[transition-state theory on r²SCAN+rVV10] pristine (100) surface of TiN, reaction Ru(chd)(CO)3 → C9H7O3Ru* + H* (by C-H scission, on the surface's metal atoms; Ru(chd)(CO)3 = tricarbonyl(1,3-cyclohexadiene)ruthenium) at a full inhibitor layer of ethanol (bound by EtOH → C2H5O* + ½ H2; 6.7 per nm²), 1.78 nm² cell, gas at 10 Pa (remark: not checked against measurements; from a constrained structure, not a true saddle; its electronic state is in doubt; with estimated vibrations): Arrhenius activation energy referenced to the adsorbed state at 250 °C = 3.23 eV, log10 of the first-order pre-exponential factor for reaction of the adsorbed species in s⁻¹ at 250 °C = 12.3, common logarithm of the forward reaction rate coefficient (per second, from the adsorbed state) at 250 °C = -18.8